First-principles data

formula; space group; functional; strongest Raman line [cm-1]; strongest Raman line percent of area; strongest Raman line efficiency [×10⁻⁹ per cm per sr]; total Raman efficiency [×10⁻⁹ per cm per sr]; mean electronic permittivity
In₂Ag₂GeS₆; Cc; r2SCAN; 296; 11; 730; 6800; 6.00
AlGaMgTe₂Se₂; C2; r2SCAN+rVV10 and r2SCAN; 106; 36; 2200; 6000; 6.30
SrCaZnAsP; Cmc21; r2SCAN; 247; 15; 350; 2400; 8.68
MgZnSe2; Pmn21; r2SCAN+rVV10 and r2SCAN; 81; 26; 22; 85; 5.19
SrAlON; Pca21; r2SCAN; 623; 23; 53; 230; 3.86
NbCoSn; F-43m; r2SCAN; 210; 70; 12000; 17000; 21.96
ZnBeS2; R3m; r2SCAN; 361; 49; 120; 240; 5.19
SnH5C2PO3; Cc; r2SCAN+rVV10 and r2SCAN; 3009; 20; 140; 710; 2.96
SnBrCl; Pnma; r2SCAN+rVV10 and r2SCAN; 90; 30; 1300; 4400; 5.16
orthorhombic TaBiO₄; -; r2SCAN; 590; 21; 800; 3800; 5.35
NaHSO₄·H₂O; Cc; r2SCAN; 1037; 20; 38; 190; 2.14
dolomite-type BaTiB₂O₆; R3̄; r2SCAN; 1233; 34; 250; 750; 3.82
Ca5(BO3)3F; Cm; r2SCAN; 943; 13; 9.0; 67; 2.79
Al₁₂CaO₁₉; P6₃mc; r2SCAN; 114; 16; 5.9; 38; 3.08
Au₂BaSiSeS₃; P1; r2SCAN+rVV10 and r2SCAN; 52; 34; 2000; 6000; 6.16
PbB₅O₇F₃; Cmc2₁; r2SCAN; 152; 15; 16; 100; 2.64